Calculated properties

Formula  Space group  System  measured  Functional  Remark  Result
Co3Pd3In2Bi2  Pmm2, #25  on the lattice of Co3Ag3In2Bi2  -  PBEsol  -  net magnetic moment μ 0.28 μB per atom
WSe3 (tungsten triselenide)  P4/ncc, #130  -  -  optB88-vdW  -  electron band mass 0.41 m₀
AgCu2Sb  P3m1, #156  -  -  r2SCAN  doubtful: it includes the strain energy of another functional's geometry  formation energy 0.17 eV/atom
Hf2CoPtSi4  Pm, #6  +4.5% biaxial strain in the (001) plane, other dimensions held  -  LDA  -  mean nearest-neighbor separation 2.490 angstrom; minimum first-shell coordination distance d_min of Hf 2.661 angstrom; longest center-to-vertex distance in the Hf coordination polyhedron 3.237 angstrom
Pb2SSe  P2/m  +2% biaxial strain in the (010) plane, other dimensions held  -  PBEsol  -  minimum optical phonon frequency ω_min at the Γ point (imaginary modes negative) -30.28 1/cm
Li2SrGeS4  I-42m  +1.6% biaxial strain in the (001) plane  -  LDA  -  total (electronic + ionic) dielectric constant 9.8
Ni4AgCuSn2  R-3m, #166  -  -  PBE  -  formation energy -0.09 eV/atom
Mg2Cl3Br  P-6m2, #187  -  -  GW (G0W0 from PBE)  -  calculated lowest direct bandgap 5.647 eV
La2ScGa9  P-3m1, #164  -  -  PBEsol  -  calculated energy gap 0.00 eV
R8 silicon  -  -  Si (Fd-3m): transverse speed of sound = 5.41 km/s; Si (phase not stated): Debye temperature = 647 K (elastic-limit (low-temperature) value, semiconducting phase)  EDIP (force field)  doubtful: it relaxed to a cell whose proportions differ from the given one's by over 8%  polycrystalline shear wave velocity 2.215 km s⁻¹; Debye characteristic temperature from elastic data 283.8 K
Mg2ZrTiO6  I4/m, #87  -  -  PBE  -  electron band mass 0.35 m₀
Mg3MnO4  C2/m  -0.75% uniaxial strain along [001]  -  PBEsol  -  unit-cell edge length a 10.04 angstrom; b-axis lattice constant 3.006 angstrom; lattice constant c 5.194 angstrom; mass density 4.129 g/cm3; mean nearest-neighbor separation 2.105 angstrom; minimum first-shell coordination distance d_min of Mg 2.091 angstrom
GaSc3O6  R3, #146  -  -  PBE  -  electron band mass 1.71 m₀
GaAlBAs3  P3m1  -  -  PBE  -  Debye characteristic temperature from elastic data 396.0 K
antiperovskite Sr3SnO  Pm-3m, #221  -  -  r2SCAN  without LO-TO splitting  highest optical phonon frequency at Γ 253 1/cm
Mg3ZnO4  Pmm2  -  -  SevenNet-l3i5 (machine-learned potential)  -  formation energy -2.34 eV/atom
CaZrO2I2  P4mm  -  -  PBE+D3(BJ)  -  calculated lowest direct bandgap 2.298 eV
Na8VP4  Fd-3m, #227  -  -  PBE  -  cell volume per atom 23.2 Å3/atom
NbAl5  P6_322, #182  -  -  r2SCAN  doubtful  D(E) averaged from about 0.4 eV below to about 0.4 eV above EF 0.470 states/eV per atom
θ-TaN  P-6m2  +2.4% uniaxial strain along [1-100]  -  vdW-DF  -  D(E) averaged from about 0.2 eV below to about 0.2 eV above EF 0.027 states/eV per atom; total energy per atom referenced to zero strain 10.33 meV atom⁻¹; σ (uniaxial, tension positive) 12.28 GPa
TaSnTe4  -  2D form  -  PBEsol  -  D(E) averaged from about 0.2 eV below to about 0.2 eV above EF 0.280 states/eV per atom
cubic perovskite calcium zirconate  -  -  -  rSCAN  -  calculated lowest direct bandgap 4.202 eV
In2GaAlP4  P-42m, #111  -  -  PBE  -  Debye characteristic temperature from elastic data 360.6 K
ilmenite-type magnesium metastannate  -  -  a = 5.25, c = 14.09 Å (ilmenite, X-ray diffraction)  LDA  -  mass density 5.758 g/cm3; mean nearest-neighbor separation 2.028 angstrom; unit-cell edge length a 5.234 angstrom; lattice constant c 13.94 angstrom; avg. NN distance at the Sn site (6 neighbors) 2.075 angstrom